methyl-terminated amorphous SiO₂ with residual OH (2.8 Si-CH₃ and 1.4 OH per nm²), a model of SiOCH, reaction O-H* + HfCl4 → O-HfCl3* + HCl at a full inhibitor layer of bis(dimethylamino)dimethylsilane (bound by SiMe2(NMe2)2 + H* → SiC4H12N* + C2H7N; 0.7 per nm²), 1.45 nm² periodic slab model by optB88-vdW//r²SCAN+rVV10 (remark: not checked against measurements; one patch of a glass that a learned potential made; the slab may have a lower form) → E_TS relative to the separated reactants 0.06 eV, reaction barrier from the adsorbed state 0.72 eV, inhibitor-induced shift in transition-state energy (inhibited minus uninhibited surface, each at its best site) 0.45 eV, ΔE_r for forming the adsorbed products from the non-interacting reactants -0.26 eV, overall reaction energy, separated reactants to separated products 0.12 eV
Ru(0001) (clean surface), reaction RuO4 → RuO3* + O* at a full inhibitor layer of trimethoxy(propyl)silane (bound by Si(nPr)(OMe)3 → SiC6H15O3* + ½ H2; 1.9 per nm²), less one molecule per cell,, 1.57 nm² periodic slab model by optB88-vdW//r²SCAN+rVV10 (remark: not checked against measurements; an unconfirmed saddle) → E_TS relative to the separated reactants -5.07 eV, inhibitor-induced shift in transition-state energy (inhibited minus uninhibited surface, each at its best site) -0.51 eV
Cu(111) (clean surface), reaction HfCp(NMe2)3 → Hf(C5H5)(NMe2)2* + NMe2* (HfCp(NMe2)3 = (cyclopentadienyl)tris(dimethylamido)hafnium) at a full inhibitor layer of benzotriazole (bound by benzotriazole → C6H4N3* + ½ H2; 4.7 per nm²), 1.48 nm² periodic slab model by rev-vdW-DF2//r²SCAN+rVV10 (remark: not checked against measurements; a surface atom is drawn up, over an unknown barrier; from a constrained structure, not a true saddle) → E_TS relative to the separated reactants 3.03 eV, reaction barrier from the adsorbed state 3.59 eV, inhibitor-induced shift in transition-state energy (inhibited minus uninhibited surface, each at its best site) 3.23 eV
bare W(110), reaction HfCl4 → HfCl3* + Cl* at a full inhibitor layer of butylamine (bound by BuNH2 → C4H10N* + ½ H2; 6.1 per nm²), 1.48 nm² cell by optB88-vdW//r²SCAN+rVV10 (remark: not checked against measurements; a higher saddle may lie on the way; from a constrained structure, not a true saddle; the top may be a constrained point on the way into the layer) → E_TS relative to the separated reactants 2.96 eV, inhibitor-induced shift in transition-state energy (inhibited minus uninhibited surface, each at its best site) 5.40 eV
amorphous Si₅₂N₅₆H₁₆ (a model of Si-rich SiN:H at 13 at.% H concentration), reaction Si-N + H2 → Si-H + H-N of one molecule with one Si-N bond, at one 1.79 Å bond picked as typical, with the attacked Si bonded to 1 H, 2 N and 1 Si, and the leaving N to 3 Si at angles of 108° and 115° to the bond by rev-vdW-DF2 on r²SCAN+rVV10 geometries (remark: barely checked against measurements; the glass is a bond-switching model; other bonds change too; probably about 0.2 eV too low, to judge by coupled cluster on molecules) → E(TS) − E(free molecule) − E(empty glass) 2.47 eV, barrier height from the molecule's lowest-energy configuration adjacent to the bond 1.85 eV
Mo(110) (clean surface), reaction MoO2Cl2 → MoO2Cl* + Cl* at a full inhibitor layer of 1-hexyne (bound by BuCCH → C6H9* + ½ H2; 5.9 per nm²), less one molecule per cell,, 1.54 nm² periodic slab model by optB88-vdW//r²SCAN+rVV10 (remark: not checked against measurements; from a constrained structure, not a true saddle; the top may be a constrained point on the way into the layer) → E_TS relative to the separated reactants -0.24 eV
bare TiN(100), reaction [C2H3O2]* + WF6 → F* + [C2H3O2]WF5* at a full inhibitor layer of acetic acid (bound by AcOH → C2H3O2* + ½ H2; 5.6 per nm²), less one molecule per cell,, 1.78 nm² cell by rev-vdW-DF2//r²SCAN+rVV10 (remark: not checked against measurements; from a constrained structure, not a true saddle) → E_TS relative to the separated reactants 0.00 eV, reaction barrier from the adsorbed state 1.91 eV
amorphous Si3N4 with 4.3 NH2 and 4.3 NH per nm², reaction N-H* + Hf(MeCp)2Me(OMe) → N-Hf(MeCp)2Me* + MeOH (Hf(MeCp)2Me(OMe) = methoxo(methyl)bis(methylcyclopentadienyl)hafnium) at a full inhibitor layer of acetylacetone (enol) (bound by Hacac + NH2* → C5H7O2* + NH3; 3.4 per nm²), less one molecule per cell,, 1.16 nm² cell by optB88-vdW//r²SCAN+rVV10 (remark: not checked against measurements; a higher saddle may lie on the way; a spectator ligand has slipped on or left its metal; its edge-sharing tetrahedra may be unusually reactive; one patch of a glass that a learned potential made; the slab has a lower form) → E_TS relative to the separated reactants 2.18 eV, reaction barrier from the adsorbed state 3.38 eV, inhibitor-induced shift in transition-state energy (inhibited minus uninhibited surface, each at its best site) 2.41 eV
Si₃₂P₄O₇₄ model of phosphosilicate glass with one phosphorus atom per eight silicon atoms, reaction Si-O + H2 → Si-H + H-O of one molecule with one Si-O bond, local geometry of one site selected for a low transition state: Si–O 1.63 Å, Si–O–Si 127°, 4 O nearest neighbours at the attacked Si, 2 Si at the leaving O by r²SCAN on r²SCAN+rVV10 geometries (remark: barely checked against measurements; the glass is a bond-switching model; probably about 0.2 eV too low, to judge by coupled cluster on molecules) → E(TS) − E(free molecule) − E(empty glass) 2.10 eV, barrier height from the molecule's lowest-energy configuration adjacent to the bond 2.12 eV
amorphous Al2O3 with 7.2 OH per nm², reaction [C6H5S]* + MoCl5 → Cl* + [C6H5S]MoCl4 at a full inhibitor layer of benzenethiol (bound by PhSH + OH* → C6H5S* + H2O; 2.7 per nm²), 1.11 nm² cell by rev-vdW-DF2//r²SCAN+rVV10 (remark: not checked against measurements; a higher saddle may lie on the way; a lower path may exist; one patch of a glass that a learned potential made; the slab has a lower form; the top may be a constrained point on the way into the layer) → E_TS relative to the separated reactants -0.41 eV
SrTiO₃ (amorphous), reaction Sr-O + H2O → Sr-OH + H-O of one molecule with one Sr-O bond, one representative site: d(Sr–O) = 2.65 Å, attacked Sr neighbors 7 O, leaving O neighbors 1 Ti + 3 Sr, ∠Sr–O–X = 101°, 116°, 125° from this bond by PBE0-D3(BJ) on r²SCAN+rVV10 geometries (remark: barely checked against measurements; a learned potential made the glass; other bonds change too; probably about 0.2 eV too low, to judge by coupled cluster on molecules; the search is unsure in glasses with a metal; a higher saddle may lie on the way) → E(TS) − E(free molecule) − E(empty glass) 0.08 eV
amorphous HfO2 with 6.7 OH per nm², reaction O-H* + HfCl4 → O-HfCl3* + HCl at a full inhibitor layer of ethanol (bound by EtOH + OH* → C2H5O* + H2O; 5.9 per nm²), 1.19 nm² cell by HSE06-D3(BJ)//r²SCAN+rVV10 (remark: not checked against measurements; one patch of a glass that a learned potential made) → E_TS relative to the separated reactants 0.81 eV, reaction barrier from the adsorbed state 1.55 eV, inhibitor-induced shift in transition-state energy (inhibited minus uninhibited surface, each at its best site) 2.57 eV, ΔE_r for forming the adsorbed products from the non-interacting reactants -0.72 eV, overall reaction energy, separated reactants to separated products -0.06 eV